Within optB86b-vdW, a 4-layer stack of WSi2N4 in AbBcBbA BcCaCcB CaAbAaC BcCaCcB stacking (sites labeled bottom to top, uppercase for anions and lowercase for cations) (remark: not checked against measurements) is found to have a valence band maximum relative to the vacuum above of -5.164 eV and a conduction band minimum relative to the vacuum above of -3.375 eV.
Within r²SCAN+rVV10, a bilayer of ZrSSe (S-Zr-Se from the bottom) on SnS2 in AbC BaC stacking (stacking written from the bottom layer up, anion sites capitalized, lattice mismatch fully accommodated by strain) (remark: not checked against measurements) is found to have a valence band maximum relative to the vacuum above (at Γ) of -6.170 eV, a share of the valence band maximum on layer 1 from the bottom of 0.00 %, a share of the valence band maximum on layer 2 from the bottom of 100 %, a conduction band minimum relative to the vacuum above (at M) of -5.293 eV, a share of the conduction band minimum on layer 1 from the bottom of 95 % and a share of the conduction band minimum on layer 2 from the bottom of 5 %.
a parallel bilayer of MgI2 in AbC AbC stacking (sites lettered from the bottom, anions in capitals) was studied in optB86b-vdW (remark: not checked against measurements), where its valence band maximum relative to the vacuum above equals -6.487 eV and its conduction band minimum relative to the vacuum above equals -2.878 eV.
a parallel bilayer of H-WTe2 on HfS2 in AbC BcB stacking (stacking written from the bottom layer up, anion sites capitalized, lattice mismatch fully accommodated by strain) was studied in r²SCAN+rVV10 (remark: not checked against measurements; rough, as the gap is nearly or fully closed), where its valence band maximum relative to the vacuum above (at K) equals -4.936 eV, its share of the valence band maximum on layer 1 from the bottom equals 0.00 %, its share of the valence band maximum on layer 2 from the bottom equals 100 %, its conduction band minimum relative to the vacuum above (at M) equals -4.923 eV, its share of the conduction band minimum on layer 1 from the bottom equals 99 % and its share of the conduction band minimum on layer 2 from the bottom equals 1 %.
Within DFT (LDA), a two-dimensional NbOBr2 monolayer with the NbOI2-type lattice (under +2% uniaxial strain along the halogen-bridged direction, M–O chain axis clamped, relaxed from polar starting geometry) (remark: not checked against measurements; it has no polar well) is found to have a valence band maximum relative to the vacuum above of -5.792 eV and a conduction band minimum relative to the vacuum above of -5.209 eV.
MoS2 multilayer (6 layers, AbA/BcB/AbA/BcB/CaC/BcB stacking, bottom to top) (sites labeled bottom to top, uppercase for anions and lowercase for cations) was studied in r²SCAN+rVV10 (remark: not checked against measurements), where its valence band maximum relative to the vacuum above (at Γ) equals -5.502 eV, its share of the valence band maximum on layer 1 from the bottom equals 1 %, its share of the valence band maximum on layer 2 from the bottom equals 7 %, its share of the valence band maximum on layer 3 from the bottom equals 17 %, its share of the valence band maximum on layer 4 from the bottom equals 33 % and its share of the valence band maximum on layer 5 from the bottom equals 34 %.
a bilayer of HfSSe (S-Hf-Se from the bottom) on HfSSe (Se-Hf-S from the bottom) in AcB AcB stacking (sites lettered from the bottom, anions in capitals) was studied in rev-vdW-DF2 (remark: not checked against measurements), where its valence band maximum relative to the vacuum above equals -5.894 eV and its conduction band minimum relative to the vacuum above equals -5.260 eV.
Within rev-vdW-DF2 with spin-orbit coupling, a bilayer of GaSe-type Ga2SSe (Se-Ga-Ga-S from the bottom) on HfS2 in AbC BccB stacking (stacking written from the bottom layer up, anion sites capitalized, lattice mismatch fully accommodated by strain) (remark: not checked against measurements) is found to have a valence band maximum relative to the vacuum above (at Γ) of -6.197 eV, a share of the valence band maximum on layer 1 from the bottom of 1 %, a share of the valence band maximum on layer 2 from the bottom of 99 %, a conduction band minimum relative to the vacuum above (at M) of -5.523 eV, a share of the conduction band minimum on layer 1 from the bottom of 99 % and a share of the conduction band minimum on layer 2 from the bottom of 1 %.
an antiparallel MgCl2/PtSe2 heterobilayer with AbC AcB stacking (MgCl2 on top) (stacking written from the bottom layer up, anion sites capitalized, lattice mismatch fully accommodated by strain) was studied in HSE06 on r²SCAN+rVV10 geometries (remark: not checked against measurements), where its valence band maximum relative to the vacuum above (at Γ) equals -5.881 eV, its share of the valence band maximum on layer 1 from the bottom equals 100 %, its share of the valence band maximum on layer 2 from the bottom equals 0.00 %, its conduction band minimum relative to the vacuum above (at 0.44 of the way from Γ to M) equals -3.976 eV, its share of the conduction band minimum on layer 1 from the bottom equals 99 % and its share of the conduction band minimum on layer 2 from the bottom equals 1 %.
an NbOI2-type monolayer of NbOI2 (at +4% biaxial strain, relaxed from a polar start) was studied in HSE06 on r²SCAN+rVV10 geometries (remark: not checked against measurements), where its valence band maximum relative to the vacuum above (at X) equals -5.874 eV and its conduction band minimum relative to the vacuum above (at Y) equals -3.827 eV.
the 2D heterojunction of monolayer PtS2 and polar α-In2Se3-structured monolayer Al2Te3 (PtS2 (2×2) rotated 30° on the four-coordinate face of the polar monolayer (√3×√3), the latter strained to match and polarized toward the interface) was studied in optB86b-vdW (remark: not checked against measurements; rough, as the gap is nearly or fully closed), where its valence band maximum relative to the vacuum above equals -4.758 eV and its conduction band minimum relative to the vacuum above equals -4.748 eV.
a 5-layer MoSe2 slab with layer registry AbA BcB CaC AbA CaC, anions in capitals (sites labeled bottom to top, uppercase for anions and lowercase for cations) was studied in rev-vdW-DF2 with spin-orbit coupling (remark: not checked against measurements), where its valence band maximum relative to the vacuum above (at Γ) equals -5.194 eV, its share of the valence band maximum on layer 1 from the bottom equals 1 %, its share of the valence band maximum on layer 2 from the bottom equals 8 %, its share of the valence band maximum on layer 3 from the bottom equals 33 %, its share of the valence band maximum on layer 4 from the bottom equals 46 % and its share of the valence band maximum on layer 5 from the bottom equals 12 %.
Within rev-vdW-DF2 with spin-orbit coupling, a two-layer slab of CdI2-type CaBr2 stacked parallel as AbC AbC (sites labeled bottom to top, uppercase for anions and lowercase for cations) (remark: not checked against measurements) is found to have a valence band maximum relative to the vacuum above (at 0.14 of the way from Γ to M) of -7.458 eV, a share of the valence band maximum on layer 1 from the bottom of 50 %, a share of the valence band maximum on layer 2 from the bottom of 50 %, a conduction band minimum relative to the vacuum above (at M) of -2.902 eV, a share of the conduction band minimum on layer 1 from the bottom of 50 % and a share of the conduction band minimum on layer 2 from the bottom of 50 %.
Within optB86b-vdW, a bilayer of α-In2Se3-type Al2Te3 (fourfold side down) on α-In2Se3-type Al2Te3 (fourfold side up) in AcBbA BcCaB stacking (sites lettered from the bottom, anions in capitals) (remark: not checked against measurements) is found to have a valence band maximum relative to the vacuum above of -5.666 eV and a conduction band minimum relative to the vacuum above of -4.899 eV.
Within DFT (LDA), a bilayer of GaSe-type GaInS2 (S-In-Ga-S from the bottom) on SnS2 in AbC BaaB stacking (stacking written from the bottom layer up, anion sites capitalized, lattice mismatch fully accommodated by strain) (remark: not checked against measurements) is found to have a valence band maximum relative to the vacuum above of -6.178 eV and a conduction band minimum relative to the vacuum above of -5.105 eV.
Within HSE06 on r²SCAN+rVV10 geometries, a parallel bilayer of H-WTe2 on PtS2 in AbC BcB stacking (sites lettered from the bottom, anions in capitals, strained to a common lattice) (remark: not checked against measurements) is found to have a valence band maximum relative to the vacuum above (at K) of -5.007 eV, a share of the valence band maximum on layer 1 from the bottom of 1 %, a share of the valence band maximum on layer 2 from the bottom of 99 %, a conduction band minimum relative to the vacuum above (at 0.70 of the way from Γ to K) of -4.163 eV, a share of the conduction band minimum on layer 1 from the bottom of 95 % and a share of the conduction band minimum on layer 2 from the bottom of 5 %.
Within optB86b-vdW, a bilayer of PtSSe (S-Pt-Se from the bottom) on ZrS2 in AbC AcB stacking (stacking written from the bottom layer up, anion sites capitalized, lattice mismatch fully accommodated by strain) (remark: not checked against measurements) is found to have a valence band maximum relative to the vacuum above of -5.546 eV and a conduction band minimum relative to the vacuum above of -4.815 eV.
a SnS2 monolayer on a polar CuGaP2Se6 monolayer (cells: √3×√3 on 1×1, rotation: 30°, strained to fit: polar layer, its dipole: away from SnS2, its contact side: without Cu) was studied in optB86b-vdW (remark: not checked against measurements), where its valence band maximum relative to the vacuum above equals -6.009 eV and its conduction band minimum relative to the vacuum above equals -5.353 eV.
a parallel bilayer of H-WTe2 on ZrS2 in AbC AbA stacking (stacking written from the bottom layer up, anion sites capitalized, lattice mismatch fully accommodated by strain) was studied in rev-vdW-DF2 with spin-orbit coupling (remark: not checked against measurements; rough, as the gap is nearly or fully closed), where its valence band maximum relative to the vacuum above (at K) equals -4.680 eV, its share of the valence band maximum on layer 1 from the bottom equals 1 %, its share of the valence band maximum on layer 2 from the bottom equals 99 %, its conduction band minimum relative to the vacuum above (at M) equals -4.914 eV, its share of the conduction band minimum on layer 1 from the bottom equals 95 % and its share of the conduction band minimum on layer 2 from the bottom equals 5 %.
a two-layer slab of CdI2-type ZnCl2 stacked parallel as AbC AbC (sites labeled bottom to top, uppercase for anions and lowercase for cations) was studied in r²SCAN+rVV10 (remark: not checked against measurements), where its valence band maximum relative to the vacuum above (at 0.19 of the way from Γ to M) equals -8.143 eV, its share of the valence band maximum on layer 1 from the bottom equals 50 %, its share of the valence band maximum on layer 2 from the bottom equals 50 %, its conduction band minimum relative to the vacuum above (at Γ) equals -2.944 eV, its share of the conduction band minimum on layer 1 from the bottom equals 50 % and its share of the conduction band minimum on layer 2 from the bottom equals 50 %.
Within rev-vdW-DF2 with spin-orbit coupling, parallel-stacked bilayer GaSe in the AbbA BccB configuration (2 GPa pressure applied perpendicular to the layers, first letter is the lowest site, anion sites in capitals) (remark: not checked against measurements) is found to have a valence band maximum relative to the vacuum above (at 0.14 of the way from Γ to K) of -5.526 eV, a share of the valence band maximum on layer 1 from the bottom of 49 %, a share of the valence band maximum on layer 2 from the bottom of 51 %, a conduction band minimum relative to the vacuum above (at Γ) of -4.313 eV, a share of the conduction band minimum on layer 1 from the bottom of 50 % and a share of the conduction band minimum on layer 2 from the bottom of 50 %.
the WSSe/WSSe bilayer (AbA BcB, bottom layer Se-W-S, top layer S-W-Se, both read upward) (biaxial strain of -2%, stacking sequence read from the bottom up, capital letters denote anions) was studied in optB86b-vdW (remark: not checked against measurements), where its valence band maximum relative to the vacuum above equals -4.873 eV and its conduction band minimum relative to the vacuum above equals -3.658 eV.
a bilayer of GaSe-type GaInS2 (S-Ga-In-S from the bottom) on SnSe2 in AbC BaaB stacking (sites lettered from the bottom, anions in capitals, strained to a common lattice) was studied in rev-vdW-DF2 with spin-orbit coupling (remark: not checked against measurements), where its valence band maximum relative to the vacuum above (at Γ) equals -6.247 eV, its share of the valence band maximum on layer 1 from the bottom equals 100 %, its share of the valence band maximum on layer 2 from the bottom equals 0.00 %, its conduction band minimum relative to the vacuum above (at M) equals -5.710 eV, its share of the conduction band minimum on layer 1 from the bottom equals 98 % and its share of the conduction band minimum on layer 2 from the bottom equals 2 %.
Within HSE06 on r²SCAN+rVV10 geometries, a bilayer of GaSe-type Ga2SSe (S-Ga-Ga-Se from the bottom) on PtSe2 in AbC BaaB stacking (sites lettered from the bottom, anions in capitals, strained to a common lattice) (remark: not checked against measurements) is found to have a valence band maximum relative to the vacuum above (at 0.22 of the way from Γ to M) of -5.798 eV, a share of the valence band maximum on layer 1 from the bottom of 69 %, a share of the valence band maximum on layer 2 from the bottom of 31 %, a conduction band minimum relative to the vacuum above (at 0.44 of the way from Γ to M) of -3.859 eV, a share of the conduction band minimum on layer 1 from the bottom of 97 % and a share of the conduction band minimum on layer 2 from the bottom of 3 %.
monolayer Al2S2Se in the α-In2Se3 structure with atomic sequence S–Al–Se–Al–S from bottom to top (relaxed from a polar starting structure with the fourfold-coordinated metal at the bottom and the sixfold-coordinated one on top) was studied in HSE06 on r²SCAN+rVV10 geometries (remark: not checked against measurements; another form is lower than the polar one), where its valence band maximum relative to the vacuum above (at Γ) equals -7.235 eV and its conduction band minimum relative to the vacuum above (at M) equals -5.044 eV.
a bilayer of MoSiGeN4 (N-Si-N-Mo-N-Ge-N from the bottom) on MoSi2N4 in AbBcBbA BcCaCcB stacking (stacking written from the bottom layer up, anion sites capitalized, lattice mismatch fully accommodated by strain) was studied in HSE06 on r²SCAN+rVV10 geometries (remark: not checked against measurements), where its valence band maximum relative to the vacuum above (at Γ) equals -6.218 eV, its share of the valence band maximum on layer 1 from the bottom equals 88 %, its share of the valence band maximum on layer 2 from the bottom equals 12 %, its conduction band minimum relative to the vacuum above (at K) equals -4.212 eV, its share of the conduction band minimum on layer 1 from the bottom equals 0.00 % and its share of the conduction band minimum on layer 2 from the bottom equals 100 %.
a bilayer of PtSSe (Se-Pt-S from the bottom) on H-MoTe2 in AbA CbA stacking (sites lettered from the bottom, anions in capitals, strained to a common lattice) was studied in optB86b-vdW (remark: not checked against measurements), where its valence band maximum relative to the vacuum above equals -5.983 eV and its conduction band minimum relative to the vacuum above equals -5.005 eV.
Within optB86b-vdW, the MoSSe/MoSSe bilayer (AbA BcB, bottom layer S-Mo-Se, top layer Se-Mo-S, both read upward) (biaxial strain of -4%, stacking sequence read from the bottom up, capital letters denote anions) (remark: not checked against measurements) is found to have a valence band maximum relative to the vacuum above of -6.053 eV and a conduction band minimum relative to the vacuum above of -4.808 eV.
Within rev-vdW-DF2, a bilayer of SnSSe (S-Sn-Se from the bottom) on SnSSe (Se-Sn-S from the bottom) in AcB AcB stacking (sites labeled bottom to top, uppercase for anions and lowercase for cations) (remark: not checked against measurements) is found to have a valence band maximum relative to the vacuum above of -6.174 eV and a conduction band minimum relative to the vacuum above of -5.385 eV.
a bilayer of GaSe-type GaInTe2 (Te-Ga-In-Te from the bottom) on GaSe-type GaInTe2 (Te-In-Ga-Te from the bottom) in AbbA BaaB stacking (sites labeled bottom to top, uppercase for anions and lowercase for cations) was studied in HSE06 on r²SCAN+rVV10 geometries (remark: not checked against measurements), where its valence band maximum relative to the vacuum above (at 0.12 of the way from Γ to K) equals -5.466 eV, its share of the valence band maximum on layer 1 from the bottom equals 50 %, its share of the valence band maximum on layer 2 from the bottom equals 50 %, its conduction band minimum relative to the vacuum above (at M) equals -3.994 eV, its share of the conduction band minimum on layer 1 from the bottom equals 50 % and its share of the conduction band minimum on layer 2 from the bottom equals 50 %.
a bilayer of SnSSe (Se-Sn-S from the bottom) on HfSe2 in AbC BaC stacking (stacking written from the bottom layer up, anion sites capitalized, lattice mismatch fully accommodated by strain) was studied in optB86b-vdW (remark: not checked against measurements), where its valence band maximum relative to the vacuum above equals -6.045 eV and its conduction band minimum relative to the vacuum above equals -5.659 eV.
Within DFT (LDA), a bilayer of SnSSe (S-Sn-Se from the bottom) on ZrSe2 in AbC AcB stacking (stacking written from the bottom layer up, anion sites capitalized, lattice mismatch fully accommodated by strain) (remark: not checked against measurements; rough, as the gap is nearly or fully closed) is found to have a valence band maximum relative to the vacuum above of -5.367 eV and a conduction band minimum relative to the vacuum above of -5.317 eV.